D03 Fe₃Al, biaxially strained by +2% in the (111) plane, cell otherwise fixed / DFT-LDA / electronic density of states near the Fermi level (within about 0.2 eV) 1.115 states/eV per atom / average band velocity magnitude at EF 1.917 10⁵ m/s / DOS spin polarization near EF 1.83 % / largest on-site spin moment 2.211 μB / magnetocrystalline anisotropy energy E_MCA (positive favors an easy axis) -0.013 meV per atom / magnetocrystalline anisotropy constant K (K > 0 for an easy axis) -0.192 MJ/m³; vs measured: unstrained Fe3Al (D03, Fm-3m): ordered moment = 2.14 μB (for Fe, the other Fe site, not Fe1); unstrained Fe3Al (Fe3Al-type ordered, Fm-3m): magnetic anisotropy constant = -0.019 MJ/m³ (80 K, K1, annealed, ordered)
Rb₃NbO₄ (I4̄2m) / DFT-LDA (remark: doubtful: it includes the strain energy of another functional's geometry) / ΔEf -2.39 eV per atom
Au₂Pb₃ (P6₃/mmc) / PET-OMat-S (machine-learned potential) / frequency of the lowest Γ-point optical mode (negative values denote imaginary frequencies) 21.54 cm-1
Ag₃AlGa₂S₆ (P31c) / DFT (r2SCAN) / absorption edge at α = 10 μm⁻¹ 2.470 eV / reflectance (589 nm) 28.80 % / refractive index at 589 nm 3.297 / Im(ñ) at 589 nm 0.238 / refractive index at 193 nm 2.429 / Im(ñ) at 193 nm 1.807
Li₂MnSiSe₄ (I4̄2m) / AM05 / magnetization M 0.62 μB per atom
RuGa₂ (P4/mmm) / DFT (PBEsol) (remark: without LO-TO splitting) / highest Γ-point phonon frequency 245 cm-1
Sc5SeS4 (R-3m) / DFT (PBEsol) / electronic density of states near the Fermi level (within about 0.2 eV) 0.546 states/eV per atom / Voigt–Reuss–Hill shear modulus 56.99 GPa / aggregate Young's modulus Y (VRH) 144.9 GPa / C11 178.8 GPa / C12 54.82 GPa / C13 83.15 GPa
TaTi₃C₂Si₂ (Pmm2) / PET-OMat-S (machine-learned potential) / atomic volume 13.9 Å^3/atom
ordered Cd₀.₂₅Hg₀.₇₅Te (Amm2) / MS2 (remark: doubtful: it includes the strain energy of another functional's geometry) / ΔEf -0.22 eV per atom
Ba3Zn2Sn4 (C2/m) / optB88-vdW (remark: doubtful: it includes the strain energy of another functional's geometry) / ΔEf -0.63 eV per atom
C₄H₇BrINTe₂ (Cc) / MS-B86bl (remark: doubtful: the result may owe much to the strain of another method's geometry) / electron effective mass m* 4.92 m_e
Mg₂TaO₃ (P3̄m1) / DFT-LDA / ΔEf -2.69 eV per atom
NpS₂ (P4/nmm) / MACE-MPA-0 (machine-learned potential) / bulk modulus K 86 GPa
In3VO7 (R3m), -1% biaxial strain in the (0001) plane / DFT (PBEsol) / strain energy Es 0.753 meV per atom / average in-plane normal stress (+ tensile, − compressive) -0.681 GPa
zinc-blende Si₀.₅Ge₀.₅ / hybrid DFT (HSE06) / calculated band gap 1.09 eV; vs measured: Si0.5Ge0.5 (alloy, amorphous): optical gap = 1.45 eV (film, hydrogenated a-Si,Ge:H, about 50 at.% Ge, glow discharge, Tauc plot)
MoPtSe₂Te₂ (Cm) / mBEEF / calculated band gap 0.00 eV